When the reaction O-H* + ZnEt2 → O-ZnEt* + C2H6 (first ligand exchange) on Si0.5Ge0.5(100), with OH on each dimer's Si and H on its Ge, on alternate sides of the row (1.22 nm² cell) is calculated with r²SCAN+rVV10 (remark: not checked against measurements; one random arrangement of the alloy), the adsorption energy before reaction (negative if bound) is -0.83 eV, the reaction energy (from the separated reactants to the separated products) is -1.46 eV, the reaction energy (from the separated reactants to the adsorbed products, before desorption) is -1.71 eV and the desorption energy of the gaseous product is 0.25 eV.
When an O atom (of a hydroxyl; neighbours Ga at 1.94 Å (which has 5 O), Ga at 1.95 Å (5 O); H at 0.969 Å; 0.97 Å from the defect) at interstitial H (charge +1; as a hydroxyl; nearest metals Ga at 2.5 Å, Ga at 2.6 Å, Ga at 2.6 Å, Ga at 3.1 Å and Ga at 3.2 Å) in In-Ga-Zn oxide (amorphous, 1:4:1 metal atomic ratio) is calculated with HSE06 ΔSCF on r²SCAN geometries (remark: a learned potential made the glass; without the cell's charged background, about 0.2 eV higher per unit of positive charge), the core-level O 1s binding-energy shift (relative to its element's mean in the defect-free film) is 1.06 eV.
When an In atom (neighbours O at 2.06, 2.16 and 2.18 Å; H at 1.97 Å; nearest metal Zn at 2.80 Å; 1.59 Å from the defect) with the most spin in its sphere at an O vacancy holding one H (charge 0; as H on metal; the missing O was bonded to 2 In and 1 Zn; nearest metals In at 1.6 Å, Zn at 2.4 Å, In at 2.4 Å, Ga at 3.0 Å and In at 3.7 Å) in amorphous InGaZnO4 of low density (4.75 g/cm³) is calculated with r²SCAN (remark: not checked against measurements; a learned potential made the glass; it may ionize in a larger cell; this method's Ga and In couplings were 30 to 70% too small in two measured radicals; the isotropic part lacks core polarization; this form is never the stable one in HSE06), the isotropic ¹¹⁵In hyperfine coupling is 2798 MHz, the principal ¹¹⁵In hyperfine value (smallest in size) is 2719 MHz, the principal ¹¹⁵In hyperfine value (middle in size) is 2728 MHz and the principal ¹¹⁵In hyperfine value (largest in size) is 2947 MHz.
When the gas-phase dissociative ionization e⁻ + Y(vinyl)3 → Y(vinyl)2⁺ + C2H3 + 2 e⁻ is calculated with CCSD(T)//ωB97X-D3(BJ) (remark: not checked against measurements), the thermochemical threshold energy at 0 K is 8.92 eV.